DFT results

When TiCoRhGe [F-43m] is calculated with r2SCAN + spin-orbit coupling, the magnetization due to electron spin is 0.43 T.